Simulation summary

At the HSE06 level, Hf3AlP (Cmcm) shows a mean atomic volume of 19.8 A^3/atom.
According to PBEsol, CaSnSeS (I-4m2) has a mean atomic volume of 24.6 A^3/atom.
At the r²SCAN level, orthorhombic MgPd₂As (Pnma) shows a mean atomic volume of 16.6 A^3/atom.
According to PET-OMat-S (machine-learned potential), Cr3MoB4 (Cm) has a mean atomic volume of 8.9 A^3/atom.
At the r²SCAN level, Mn5Fe2Ni3 (Cmmm) (remark: doubtful: this method may have relaxed the cell to another structure than the given one) shows a mean atomic volume of 12.7 A^3/atom.
According to HSE06, rhombohedral BaPbTa₁₅O₃₂ (R3) has a mean atomic volume of 12.8 A^3/atom.
According to PBEsol, CaPdGe (P21/c) has a mean atomic volume of 20.0 A^3/atom.
According to PBEsol, monoclinic AgGaOS (P2₁/c) has a mean atomic volume of 17.9 A^3/atom.
At the r²SCAN level, orthorhombic CaRhSn₂ (Cmcm) shows a mean atomic volume of 22.2 A^3/atom.
According to r²SCAN, monoclinic Sr₂Cu₂Zn (C2/m) has a mean atomic volume of 24.7 A^3/atom.
At the r²SCAN level, cubic Pd₂AgSn (Fm-3m) shows a mean atomic volume of 16.7 A^3/atom.
According to MACE-MPA-0 (machine-learned potential), monoclinic Pb₃STeSe (C2/m) has a mean atomic volume of 31.0 A^3/atom.
At the PBEsol level, tetragonal Pd₄Cd₅ (I4/mmm) shows a mean atomic volume of 17.0 A^3/atom.
According to r²SCAN, VNbO4 (C2/c) has a mean atomic volume of 10.1 A^3/atom.
At the PET-MAD-S 1.6 (machine-learned potential) level, tetragonal CaPdPtGe₂ (P4/nmm) shows a mean atomic volume of 18.9 A^3/atom.
At the MACE-MPA-0 (machine-learned potential) level, tetragonal ordered Hf₀.₂₅Ti₀.₇₅MoN (I4mm) shows a mean atomic volume of 12.1 A^3/atom.